DFT results

SrMn2F6 in C2/m, #12 / r²SCAN+U / electron effective mass along a direction 4° from [100]: 0.57 m_e / electron mass parallel to the b-axis: 0.60 m_e / me* (4° from c*): 0.61 m_e
Sr4(BO3)2(O2) in P-1, #2 / r2SCAN / electron effective mass along a direction 7° from [100]: 0.51 m_e / electron m* at 3° relative to [01−1]: 0.71 m_e / electron m* at 16° relative to [011]: 2.0 m_e
protoamphibole Mg7Si8O22F2 / r2SCAN / a-axis electron effective mass: 0.46 m_e / effective electron mass in the c direction: 0.49 m_e / electron mass parallel to the b-axis: 0.49 m_e
Cs2OSeCl4 in Cmcm, #63 / r²SCAN+rVV10 / a-axis electron effective mass: 0.71 m_e / effective electron mass in the c direction: 3.9 m_e / electron mass parallel to the b-axis: 5.0 m_e